Computed values

Calculations on a surface Al atom (bonded to F and 3 N; 1.7 Å below the adsorbate-free surface's top heavy atom; one of 3 alike) beside intact adsorbed acetylacetone (enol) on AlN(0001) with 75% F coverage relative to the top-layer Al sites (coverage 1.00 × 10¹⁴ cm⁻²) with HSE06 ΔSCF on r2SCAN+rVV10 geometries (remark: its lab check passed, but had no case like this; the slab has an unscreened polarization field; the slab's own field lowers the top's lines by roughly 0.55 eV against the substrate's; a bond of the surface opens) yield an Al 2p3/2 core-level shift with respect to the substrate line of -0.38 eV.
With harmonic transition-state theory on optB88-vdW//rev-vdW-DF2, we obtain for the reaction TaHCp2(NH)* + H* → TaCp2(NH)* + H2* on N-terminated ε-TaN(10-11) (remark: the same calculation in rev-vdW-DF2 missed its lab check on barriers; the barrier may be far too high, as the path may not begin at the reactant's lowest pose; the path's real top is probably higher; probably too high; only an estimate, as no saddle converged; a reactant or product has no intact minimum) a log10 of the forward rate constant in s⁻¹ at 200 °C, per site at unit coverages of -3.3, a log10 of the forward rate constant in s⁻¹ at 300 °C, per site at unit coverages of 0.2 and a log10 of the forward rate constant in s⁻¹ at 400 °C, per site at unit coverages of 2.6.
Calculations on one F atom on free-standing monolayer h-BN with a Stone-Wales defect (the relaxed defect's two sides differ, and one is called the upper, at the transition state for passing through) with r2SCAN+rVV10 (remark: bonds of the sheet break open; the atom heals the defect) yield an ω$_{max}$ of the guest (harmonic, fixed sheet) of 912 cm^-1, a 2nd highest harmonic wavenumber of the guest with the sheet frozen of 460 cm^-1 and a partial-Hessian harmonic wavenumber of the guest, 3rd highest mode, imaginary reported as negative of -213 cm^-1.
With LAK on r2SCAN geometries, we obtain for a Ga atom (bonded to 4 O; 3.98 Å from the defect) at an O vacancy (charge 0; the missing O was bonded to 2 Ga and 1 Zn; nearest metals Ga at 1.5 Å, Ga at 1.6 Å, Zn at 2.2 Å, Zn at 3.6 Å and Zn at 3.6 Å) in amorphous In-Ga-Zn oxide (In:Ga:Zn = 1:4:1) (remark: such values missed their lab check; a learned potential made the glass) a ⁷¹Ga quadrupole coupling C_Q (eQV_zz/h) of -26.2 MHz.
With transition-state theory on r2SCAN+rVV10, we obtain for the etch step (*O)Si(CH3)3 + HF(g) + MeOH(g) → (*O)SiF(CH3)2 + CH3OH(g) + CH4(g) (HF replacing CH3, with MeOH as the proton's relay) on methyl-capped low-cristobalite SiO$_2$(101) with 2.4 trimethylsiloxyl groups and 2.4 OH per nm² (1.63 nm² surface cell) (remark: this method missed its lab check on barriers) a log10 of the kinetic constant in s⁻¹ for the adsorbed molecule passing over the barrier at 25 °C of -23.8, a log10 of the kinetic constant in s⁻¹ for the adsorbed molecule passing over the barrier at 250 °C of -8.4 and a log10 of the kinetic constant in s⁻¹ for the adsorbed molecule passing over the barrier at 600 °C of -0.2.
Calculations on a Ga atom (neighbours O at 1.82, 1.84, 1.89 and 1.91 Å; nearest metal Ga at 2.95 Å) in In-Ga-O in the amorphous phase (In:Ga at. ratio 1:5) (quenched structure 5, no defects) with LAK ΔSCF on r2SCAN geometries (remark: not checked against measurements; a learned potential made the glass) yield a Ga 2p binding energy relative to the average for gallium in the defect-free film of 0.08 eV.
Calculations on extra O atom at an interstitial site near the amorphous Al$_2$O$_3$/amorphous SiO$_2$ interface (d = 5.6 Å into a-SiO$_2$ (interface 1), coordination 1 O + 1 Si for charge +1 and 2 Si for charge -2) with r²SCAN (remark: one site in one model; shallow levels aren't counted) yield a stable charge state at the VBM of amorphous Al$_2$O$_3$ of 0.00 e and a defect charge state with the Fermi level at the conduction band edge of amorphous Al$_2$O$_3$ of -2 e.
Calculations on the splitting of surface-bound PF into adsorbed fluorine and phosphorus atoms on Al-terminated Ni$_2$Al$_3$(10$\bar{1}$1) with optB88-vdW//rev-vdW-DF2 (remark: the same calculation in rev-vdW-DF2 missed its lab check) yield an activation energy (E$_a$) relative to the adsorbed reactant state of 0.35 eV.
With PBEsol, we obtain for perovskite BaTiO3 with 2 Y for Ba and 2 Al for Ti in 8 formula units (one quasi-random cell, stress-free, space group Cm, pseudocubic axes a ≤ b ≤ c) (remark: not checked against measurements; the cell is polar, so this may be a frozen ferroelectric's response; its symmetry isn't settled; includes local shifts around the defects) a point-charge polarization with formal ionic charges of 27.7 μC/cm2.
With r2SCAN+rVV10, we obtain for the reaction O-H* + AlMeCl2 → O-AlCl2* + CH4 (first ligand exchange) on hydroxylated monoclinic HfO$_2$($\bar{1}$11) surface bearing 2.3 terminal OH and 2.3 bridging OH per nm² (1.31 nm² supercell) a change in zero-point energy from the adsorbed initial state to the transition state of -0.11 eV, a zero-point energy correction to the transition-state energy relative to the separated reactants of -0.04 eV, a ΔE$_{ZPE}$ for reactant adsorption before reaction of 0.07 eV and a reaction zero-point energy change ΔZPE (infinitely separated reactants to infinitely separated products) of 0.04 eV.
With r2SCAN+rVV10, we obtain for AlN in the zinc blende structure with zinc occupying 4.17% of the cation sites and oxygen 4.17% of the anion sites (zero external stress, random alloy modelled by one Al$_{46}$Zn$_2$N$_{46}$O$_2$ SQS) a V per cation of 20.89 Å3.
Calculations on the reaction N-Si(NCO)3* + NH3 → N-Si(NCO)2(NH2)* + HNCO (co-reactant's ligand exchange; following N-H* + Si(NCO)4 → N-Si(NCO)3* + HNCO; the grafted Si is bonded to one NH of the surface) on β-Si3N4(0001) with 6.0 NH2 and 6.0 NH per nm² (1.50 nm² cell) with HSE06-D3(BJ)//r2SCAN+rVV10 (remark: not checked against measurements; other bonds change too) yield an E$_{rxn}$ (non-interacting reactants to non-interacting products) of 0.41 eV.